Simulation summary

* rhombohedral VTa<sub>2</sub>C<sub>2</sub> (space group R-3m, #166): HISS+SOC density of states within about 0.2 eV of the Fermi level 0.255 states/eV per atom
* In3AlP4 (space group R-3m): HSE density of states within about 0.2 eV of the Fermi level 0.386 states/eV per atom
* hexagonal Co<sub>4</sub>WTa (space group P6<sub>3</sub>mc, #186), (10-10)-oriented surface, t<sub>film</sub> = 12.1 Å: r2SCAN+rVV10 density of states within about 0.2 eV of the Fermi level 1.297 states/eV per atom
* tetragonal VNbB (space group I4/mmm, #139), (100)-oriented surface, t<sub>film</sub> = 9.9 Å: optB88-vdW density of states within about 0.2 eV of the Fermi level 0.693 states/eV per atom
* monoclinic Pt<sub>4</sub>Fe<sub>3</sub>Ti<sub>2</sub> (space group C2/m, #12), (001)-oriented surface, t<sub>film</sub> = 23.0 Å: BEEF-vdW (remark: doubtful) density of states within about 0.2 eV of the Fermi level 0.840 states/eV per atom, spin polarisation near the Fermi level -25.62 %, largest spin moment on one atom 2.948 μB
* tetragonal Mg<sub>2</sub>Si (space group P4/nmm, #129), (100)-oriented surface, t<sub>film</sub> = 10.3 Å: r2SCAN+rVV10 density of states within about 0.2 eV of the Fermi level 0.286 states/eV per atom
* Zn<sub>4</sub>Ni<sub>2</sub>Y, film, in (100) orientation,, thickness ≈ 10 Å, indices referred to the ordered cell, Hg substituted for the outermost Zn: DFT-LDA (remark: doubtful) density of states within about 0.2 eV of the Fermi level 0.676 states/eV per atom
* AgZnGa, (11-20) film, about 9 Å thick: DFT-LDA (remark: doubtful) density of states within about 0.2 eV of the Fermi level 0.319 states/eV per atom
* CrCoP (space group Pnma), (001) surface, 9.9 Å film: GGA-PBEsol density of states within about 0.2 eV of the Fermi level 0.889 states/eV per atom, spin polarisation near the Fermi level 15.32 %, largest spin moment on one atom 2.564 μB
* tetragonal In<sub>5</sub>Ag (space group P4/mmm, #123), (110)-oriented surface, t<sub>film</sub> = 9.2 Å: DFT-LDA (remark: doubtful) density of states within about 0.2 eV of the Fermi level 0.439 states/eV per atom
* Sc6ZnBi2 (space group P-62m), (10-10) surface, 6.7 Å film: DFT-LDA density of states within about 0.2 eV of the Fermi level 1.675 states/eV per atom
* Sc3Cu (space group Immm), (010) surface, 7.1 Å film: r2SCAN+D3(BJ) density of states within about 0.2 eV of the Fermi level 1.663 states/eV per atom
* triclinic Au<sub>3</sub>GeSb (space group P-1, #2), (100)-oriented surface, t<sub>film</sub> = 8.5 Å: GGA-PBEsol density of states within about 0.2 eV of the Fermi level 0.358 states/eV per atom
* tetragonal RhMo<sub>2</sub>V<sub>3</sub> (space group P4/mmm, #123), (110)-oriented surface, t<sub>film</sub> = 6.4 Å: HSE12 density of states within about 0.2 eV of the Fermi level 0.578 states/eV per atom
* Ta6Nb (space group C2/m): r²SCAN density of states within about 0.2 eV of the Fermi level 1.285 states/eV per atom
* GaAuZr, film, in (110) orientation,, ~13 Å thick, outermost Ga replaced by Tl: GGA-PBEsol density of states within about 0.2 eV of the Fermi level 0.658 states/eV per atom